Calculations on Hf3Nb3C4 (P3m1) (on the lattice of Ti3Nb3C4) with LDA yield a density of states within about 0.2 eV of the Fermi energy of 0.440 states/eV per atom. Calculations on SbAlP2 (R3m, no. 160) with PET-OMAD-S (machine-learned potential) yield an E_f of 0.0 eV atom⁻¹. Calculations on RuCo (Pm, no. 6) (+1.5% biaxial strain in the (001) plane) with PBEsol yield a lattice constant a of 4.506 angstrom, a b of 2.620 angstrom, a c of 8.389 angstrom, a density ρ of 10.92 g/cm^3, a mean distance to the closest neighbouring atom of 2.520 angstrom and a shortest bond length from Ru to its first coordination sphere of 2.515 angstrom. With PBE, we obtain for LuIn3 (Pm-3m, no. 221) (remark: doubtful) a density of states within about 0.2 eV of the Fermi energy of 0.415 states/eV per atom. With PBEsol, we obtain for TaMn6Al3As3 (P-6m2) (-2.4% biaxial strain in the (0001) plane) an average volume per atom of 13 Å³ per atom. Measurements on unstrained SrTiO3 (cubic perovskite, Pm-3m) find a smallest direct gap of 3.75 eV (Γ-Γ). Calculations on strontium titanium oxide (P4mm, no. 99) (+1.6% biaxial strain in the (001) plane, other dimensions held) with PBEsol yield a theoretical minimum direct energy gap of 2.213 eV. With rigid-ion Morse (force field), we obtain for hexagonal gadolinium(III) oxide (-4.5% uniaxial strain along [1-100]) an energy difference ΔE with respect to the unstrained lattice of -5.316 meV/atom and a σ_uniaxial (tensile > 0) of 0.638 GPa. Calculations on RbMnTe2 (I-4m2, no. 119) (+3% biaxial strain in the (100) plane, other dimensions held) with PBE yield a total magnetic moment per atom of 1.0 Bohr magnetons per atom.